DFT results

crystal  symmetry  system  theory  remark  p-orbital spin population in the atom's PAW sphere [electrons]
monoclinic HfO$_2$  P2$_1$/c, no. 14  Nb–O complex ($\mathrm{Nb_{Hf}}$–$\mathrm{O_{i}}$), charge 0, spin 1/2, about C1 symmetry, nucleus: O with 2 O at 2.03 to 2.28 Å and 3 Hf at 2.11 to 2.35 Å, part of the defect and with the most spin  HSE  this charge is never the stable one  0.510
ordered Hf$_{0.5}$Zr$_{0.5}$O$_2$  Pc, no. 7  La–Ti complex ($\mathrm{La_{Zr}}$–$\mathrm{Ti_{Hf}}$), polar orthorhombic phase, Hf and Zr in alternate (001) planes, charge 0, spin 1/2, about C1 symmetry, nucleus: O with 1 Ti at 1.92 Å, 1 O at 2.13 Å, 1 Zr at 2.13 Å and 1 La at 2.39 Å, 2.13 Å from the atom with the most spin  HSE  a lower, rearranged state exists  0.351
baddeleyite (ZrO$_2$)  -  Pt substitutional on Zr ($\mathrm{Pt_{Zr}}$), charge +1, spin 1/2, about C1 symmetry, nucleus: O with 3 Zr at 2.05 to 2.19 Å, 2.79 Å from the atom with the most spin  HSE  -  0.025
wurtzite AlN  P63mc  Ca on Al's site next to interstitial H, charge -1, spin 1/2, about Cs symmetry, nucleus: N with 3 Al at 1.82 to 1.85 Å and 1 Ca at 2.21 Å, 2.13 Å from the atom with the most spin, mean of 2 alike  HSE  this charge is never the stable one  0.079
θ-Al$_2$O$_3$  -  Si–vacancy complex ($\mathrm{Si_{Al}}$–$\mathrm{V_{O}}$), charge 0, spin 1/2, on the Al site with 4 O at a mean 1.77 Å and the O site with 3 Al at a mean 1.79 Å, about C1 symmetry, nucleus: O with 3 Al at 1.76 to 1.86 Å, 3.36 Å from the atom with the most spin  HSE  -  0.010
MgO  -  B–N complex ($\mathrm{B_{Mg}}$–$\mathrm{N_{O}}$), charge +1, spin 1/2, about Cs symmetry, nucleus: N with 1 B at 1.44 Å and 5 Mg at 2.23 to 2.50 Å, part of the defect and with the most spin  HSE  this charge is never the stable one  0.505
beta-Ga2O3  C2/m  Fe on Ga's site next to N on O's site, charge +1, spin 5/2, on the Ga site with 6 O at a mean 2.00 Å and the O site with 3 Ga at a mean 1.87 Å, about Cs symmetry, nucleus: O with 2 Ga at 1.83 to 1.95 Å and 1 Fe at 1.94 Å, 1.94 Å from the atom with the most spin, mean of 2 alike  HSE  -  0.114
GaN  -  Mn–O complex ($\mathrm{Mn_{Ga}}$–$\mathrm{O_{N}}$), charge 0, spin 5/2, about Cs symmetry, nucleus: O with 3 Ga at 1.97 to 1.98 Å and 1 Mn at 2.16 Å, part of the defect, 2.16 Å from the atom with the most spin  HSE  -  0.027